ωB97M-V//ωB97X-D3(BJ) run on gas-phase dissociation IrCp(CO)(PF3) → IrCp(PF3) + CO (remark: not checked against measurements; a ground state's spin is unsure) finished: bond dissociation energy (BDE) at 0 K = 2.91 eV
PBE0-D3(BJ)//ωB97X-D3(BJ) run on gas-phase dissociation SnMe3(OiPr) → SnMe2(OiPr) + CH3 (remark: not checked against measurements) finished: bond dissociation energy (BDE) at 0 K = 2.82 eV
PBE0-D3(BJ)//ωB97X-D3(BJ) run on dissociation of GaHCl2 into GaCl2 and H in the gas phase (remark: not checked against measurements) finished: bond dissociation energy (BDE) at 0 K = 3.13 eV
CCSD(T)//ωB97X-D3(BJ) run on dissociation of CFCl2 into CFCl and Cl in the gas phase (remark: not checked against measurements) finished: bond dissociation energy (BDE) at 0 K = 2.43 eV
ωB97M-V//ωB97X-D3(BJ) run on dissociation of POI2 into POI and I in the gas phase (remark: not checked against measurements) finished: bond dissociation energy (BDE) at 0 K = 0.46 eV
B2GP-PLYP-D3(BJ)//ωB97X-D3(BJ) run on gas-phase dissociation SiMe2Et → SiMeEt + CH3 (remark: not checked against measurements) finished: bond dissociation energy (BDE) at 0 K = 2.67 eV
r2SCAN-D4//ωB97X-D3(BJ) run on dissociation of GaF3(CO) into GaF2(CO) and F in the gas phase (remark: not checked against measurements) finished: bond dissociation energy (BDE) at 0 K = 5.35 eV
B2GP-PLYP-D3(BJ)//ωB97X-D3(BJ) run on the gas-phase dissociation LaH2(NH2) → LaH2 + NH2 (remark: not checked against measurements) finished: bond dissociation energy (BDE) at 0 K = 4.15 eV
B2GP-PLYP-D3(BJ)//ωB97X-D3(BJ) run on gas-phase dissociation HfBr(NMe2)3 → Hf(NMe2)3 + Br (remark: not checked against measurements) finished: bond dissociation energy (BDE) at 0 K = 5.12 eV
PBE0-D3(BJ)//ωB97X-D3(BJ) run on the gas-phase dissociation (SiH3)2O → SiH2(OSiH3) + H (remark: not checked against measurements) finished: bond dissociation energy (BDE) at 0 K = 3.74 eV
r2SCAN-D4//ωB97X-D3(BJ) run on dissociation of MoO2ClBr into MoOClBr and O in the gas phase (remark: not checked against measurements) finished: bond dissociation energy (BDE) at 0 K = 6.39 eV
ωB97M-V//ωB97X-D3(BJ) run on CHF=CF → C2HF + F (gas phase), parent molecule: 1,2-difluorovinyl radical (remark: not checked against measurements) finished: bond dissociation energy (BDE) at 0 K = 2.37 eV
r2SCAN-D4//ωB97X-D3(BJ) run on gas-phase dissociation Mo(cod)(CO)2 → Mo(cod)(CO) + CO, cod: 1,5-cyclooctadiene (remark: not checked against measurements) finished: bond dissociation energy (BDE) at 0 K = 2.15 eV
CCSD(T)//ωB97X-D3(BJ) run on dissociation of RuF(CO)2 into Ru(CO)2 and F in the gas phase (remark: not checked against measurements) finished: bond dissociation energy (BDE) at 0 K = 4.71 eV
CCSD(T)//ωB97X-D3(BJ) run on the gas-phase dissociation Hmmp → CH3OCH2C(CH3)OH + CH3, parent molecule: 1-methoxy-2-methyl-2-propanol (remark: not checked against measurements) finished: bond dissociation energy (BDE) at 0 K = 3.66 eV
CCSD(T)//ωB97X-D3(BJ) run on the gas-phase dissociation SbH2Cl → SbH2 + Cl (remark: not checked against measurements) finished: bond dissociation energy (BDE) at 0 K = 3.17 eV
ωB97M-V//ωB97X-D3(BJ) run on dissociation of GaFBr2 into GaBr2 and F in the gas phase (remark: not checked against measurements) finished: bond dissociation energy (BDE) at 0 K = 5.08 eV
r2SCAN-D4//ωB97X-D3(BJ) run on dissociation of GeFI2 into GeI2 and F in the gas phase (remark: not checked against measurements) finished: bond dissociation energy (BDE) at 0 K = 3.60 eV
PBE0-D3(BJ)//ωB97X-D3(BJ) run on gas-phase dissociation BMe2(PH3) → BMe2 + PH3 (remark: not checked against measurements) finished: bond dissociation energy (BDE) at 0 K = 1.07 eV
ωB97M-V//ωB97X-D3(BJ) run on dissociation of MoO2Cl2(AsH3) into MoOCl2(AsH3) and O in the gas phase (remark: not checked against measurements; a ground state's spin is unsure) finished: bond dissociation energy (BDE) at 0 K = 5.22 eV
r2SCAN-D4//ωB97X-D3(BJ) run on dissociation of SiH(NH2) into Si(NH2) and H in the gas phase (remark: not checked against measurements) finished: bond dissociation energy (BDE) at 0 K = 3.06 eV
B2GP-PLYP-D3(BJ)//ωB97X-D3(BJ) run on reaction Al(AsH3)(g) → Al(g) + AsH3(g) (remark: not checked against measurements) finished: bond dissociation energy (BDE) at 0 K = 0.24 eV
r2SCAN-D4//ωB97X-D3(BJ) run on dissociation of MoH2F2 into MoHF2 and H in the gas phase (remark: not checked against measurements; a ground state's spin is unsure) finished: bond dissociation energy (BDE) at 0 K = 2.65 eV
r2SCAN-D4//ωB97X-D3(BJ) run on gas-phase dissociation AlH2(iPr) → AlH2 + iPr (remark: not checked against measurements) finished: bond dissociation energy (BDE) at 0 K = 2.68 eV